crystal, system, functional, remark, O 1s BE shift (initial state only) vs. mean O BE of the defect-free film [eV], initial-state ΔBE(O 1s) vs. the same atom without the defect [eV]
amorphous gallium zinc oxide with an atomic Ga:Zn ratio of 1:5, "O atom (bonded to 1 Ga and 2 Zn; 3.68 Å from the defect) at an O vacancy with one H 2.5 Å away (charge -1; as H on metal; the missing O was bonded to 1 Ga and 3 Zn; the metals nearest to the vacant site are Ga at 1.6 Å, Zn at 1.6 Å, Zn at 1.7 Å, Zn at 2.5 Å and Ga at 3.2 Å)", r2SCAN meta-GGA, "not checked against measurements; a learned potential made the glass; metals trap two of the electrons, and in HSE06 such forms are almost never as stable as charge +1; without the cell's charged background, about 0.2 eV higher per unit of positive charge; with the core hole its sign may differ", -0.36, 0.16
amorphous In-Ga-Zn oxide (In:Ga:Zn = 1:4:1), "O atom (bonded to 1 In, 2 Ga and 1 Zn; 3.37 Å from the defect) at an O vacancy (charge +2; the missing O was bonded to 3 In and 1 Ga; nearest metals In at 2.4 Å, In at 2.5 Å, In at 2.5 Å, Ga at 2.5 Å and Ga at 3.2 Å)", r2SCAN meta-GGA, "not checked against measurements; a learned potential made the glass; includes a lasting rearrangement of the glass; without the cell's charged background, about 0.2 eV higher per unit of positive charge; with the core hole its sign may differ", 0.07, -0.16
a-InGaZnO (In:Ga:Zn = 10:1:1), "O atom (bonded to 3 In and 1 Ga; 3.19 Å from the defect) at an O vacancy holding two H (charge 0; as two H on metals; the missing O was bonded to 2 In and 1 Ga; nearest metals In at 1.8 Å, In at 2.1 Å, Ga at 2.9 Å, In at 3.2 Å and In at 3.5 Å)", r2SCAN meta-GGA, not checked against measurements; a learned potential made the glass; with the core hole its sign may differ, -0.11, -0.24
amorphous gallium zinc oxide with an atomic Ga:Zn ratio of 1:2, "O atom (bonded to 2 Ga and 1 Zn; 3.27 Å from the defect) at interstitial H (charge -1; as a hydroxyl; nearest metals Ga at 2.4 Å, Ga at 2.5 Å, Zn at 2.8 Å, Ga at 2.8 Å and Zn at 3.3 Å)", r2SCAN meta-GGA, "not checked against measurements; a learned potential made the glass; it may ionize in a larger cell; metals trap two of the electrons, and in HSE06 such forms are almost never as stable as charge +1; includes a lasting rearrangement of the glass; without the cell's charged background, about 0.2 eV higher per unit of positive charge; with the core hole its sign may differ", 0.01, 0.06
a-InGaZnO (In:Ga:Zn = 1:3:6), "O atom (bonded to 2 Ga and 1 Zn; 2.91 Å from the defect) at an O vacancy holding two H (charge +2; as one H on metal and a hydroxyl; the missing O was bonded to 1 Ga and 3 Zn; nearest metals Ga at 1.6 Å, Zn at 2.1 Å, Zn at 2.1 Å, Zn at 2.6 Å and In at 3.4 Å)", r2SCAN meta-GGA, "not checked against measurements; a learned potential made the glass; without the cell's charged background, about 0.2 eV higher per unit of positive charge; with the core hole its sign may differ", 0.13, 0.28
amorphous Ga-Zn oxide (Ga:Zn = 1:1), "O atom (bonded to 1 Ga and 3 Zn; 3.58 Å from the defect) at interstitial H (charge -1; as a hydroxyl; nearest metals Zn at 2.5 Å, Ga at 2.6 Å, Ga at 2.6 Å, Zn at 2.7 Å and Zn at 2.9 Å)", r2SCAN meta-GGA, "not checked against measurements; a learned potential made the glass; metals trap two of the electrons; without the cell's charged background, about 0.2 eV higher per unit of positive charge; with the core hole its sign may differ", 0.14, 0.05
amorphous InGaZnO4 of low density (5.24 g/cm³), "O atom (bonded to 3 In and 1 Zn; 3.51 Å from the defect) at an O vacancy with one H 3.9 Å away (charge -1; as H on metal; the missing O was bonded to 2 In and 1 Ga; the metals nearest to the vacant site are In at 1.6 Å, In at 2.0 Å, In at 2.9 Å, In at 3.5 Å and Ga at 3.5 Å)", r2SCAN meta-GGA, "not checked against measurements; a learned potential made the glass; metals trap two of the electrons, and in HSE06 such forms are almost never as stable as charge +1; without the cell's charged background, about 0.2 eV higher per unit of positive charge; with the core hole its sign may differ", 0.01, -0.45
amorphous In-Zn oxide (In:Zn = 5:1), "O atom (bonded to 2 In and 2 Zn; 2.73 Å from the defect) at an O vacancy (charge +2; the missing O was bonded to 4 In; nearest metals In at 2.3 Å, In at 2.7 Å, In at 2.7 Å, In at 2.9 Å and In at 3.5 Å)", r2SCAN meta-GGA, "not checked against measurements; a learned potential made the glass; includes a lasting rearrangement of the glass; without the cell's charged background, about 0.2 eV higher per unit of positive charge; with the core hole its sign may differ", 0.13, 0.19
amorphous In-Ga oxide (In:Ga = 2:1), "O atom (bonded to 4 In; 3.12 Å from the defect) at an O vacancy (charge +2; the missing O was bonded to 4 In; nearest metals In at 2.3 Å, In at 2.4 Å, In at 2.5 Å, In at 2.8 Å and In at 3.0 Å)", r2SCAN meta-GGA, "not checked against measurements; a learned potential made the glass; without the cell's charged background, about 0.2 eV higher per unit of positive charge; with the core hole its sign may differ", 0.39, 0.03
a-InGaZnO (In:Ga:Zn = 3:1:1), "O atom (bonded to 2 In and 2 Zn; 2.81 Å from the defect) at interstitial H (charge +1; as a hydroxyl; nearest metals Ga at 2.4 Å, Zn at 2.4 Å, Zn at 2.7 Å, In at 3.0 Å and In at 3.2 Å)", r2SCAN meta-GGA, "not checked against measurements; a learned potential made the glass; without the cell's charged background, about 0.2 eV higher per unit of positive charge; with the core hole its sign may differ", -0.23, 0.21
amorphous Ga2O3, "O atom (bonded to 3 Ga; 2.74 Å from the defect) (the lower in shift of 2 such) at interstitial H (charge -1; as H on metal; nearest metals Ga at 1.6 Å, Ga at 1.8 Å, Ga at 2.8 Å, Ga at 2.8 Å and Ga at 3.0 Å)", r2SCAN meta-GGA, "not checked against measurements; a learned potential made the glass; usually not the lowest form at this charge; includes a lasting rearrangement of the glass; without the cell's charged background, about 0.2 eV higher per unit of positive charge; with the core hole its sign may differ", -0.49, 0.18
amorphous In2O3, "O atom (bonded to 3 In; 3.58 Å from the defect) at an O vacancy (charge 0; the missing O was bonded to 4 In; nearest metals In at 1.8 Å, In at 1.9 Å, In at 2.2 Å, In at 2.9 Å and In at 3.5 Å)", r2SCAN meta-GGA, not checked against measurements; a learned potential made the glass; it may ionize in a larger cell; with the core hole its sign may differ, -0.08, 0.02
amorphous indium gallium oxide with an atomic In:Ga ratio of 1:5, "O atom (bonded to 3 Ga; 2.67 Å from the defect) at an O vacancy holding one H (charge +1; as H on metal; the missing O was bonded to 3 Ga; nearest metals Ga at 1.8 Å, Ga at 2.0 Å, Ga at 2.1 Å, Ga at 3.1 Å and Ga at 3.6 Å)", r2SCAN meta-GGA, "not checked against measurements; a learned potential made the glass; without the cell's charged background, about 0.2 eV higher per unit of positive charge; with the core hole its sign may differ", -0.69, -0.14
a-InGaZnO (In:Ga:Zn = 1:1:2), "O atom (bonded to 1 Ga and 2 Zn; to 1 In, 1 Ga and 2 Zn without the defect; 2.75 Å from the defect) at an O vacancy (charge +2; the missing O was bonded to 1 In and 2 Zn; nearest metals Zn at 2.0 Å, Zn at 2.4 Å, In at 2.7 Å, Ga at 3.1 Å and Ga at 3.5 Å)", r2SCAN meta-GGA, "not checked against measurements; a learned potential made the glass; without the cell's charged background, about 0.2 eV higher per unit of positive charge; with the core hole its sign may differ", 0.28, 0.04
amorphous In-Zn oxide (In:Zn = 1:3), "O atom (bonded to 2 In and 2 Zn; 2.59 Å from the defect) at an O vacancy holding one H (charge +1; as H on metal; the missing O was bonded to 3 In and 1 Zn; nearest metals In at 2.0 Å, In at 2.3 Å, Zn at 2.6 Å, In at 2.7 Å and In at 3.6 Å)", r2SCAN meta-GGA, "not checked against measurements; a learned potential made the glass; without the cell's charged background, about 0.2 eV higher per unit of positive charge; with the core hole its sign may differ", -0.12, 0.16
amorphous indium gallium oxide with an atomic In:Ga ratio of 1:1, "O atom (neighbours Ga at 1.82 Å (which has 4 O), Ga at 1.87 Å (5 O), In at 2.19 Å (5 O); 2.65 Å from the defect) at interstitial H (charge -1; as H on metal; nearest metals In at 1.8 Å, Ga at 2.9 Å, Ga at 3.0 Å, Ga at 3.2 Å and Ga at 3.3 Å)", r2SCAN meta-GGA, "not checked against measurements; a learned potential made the glass; usually not the lowest form at this charge; without the cell's charged background, about 0.2 eV higher per unit of positive charge; with the core hole its sign may differ", -0.71, -0.90